Within r2SCAN+rVV10 on rescaled r2SCAN geometries, a $\mathrm{C_{i}}$ center in wolfram [Pm$\bar{3}$n, no. 223] (lowest-energy site, C coordinated by 5 W, relative to C in diamond) (remark: the same calculation in r2SCAN missed its lab check on heats of solution) is found to have a dissolution energy neglecting zero-point vibrations of 1.94 eV.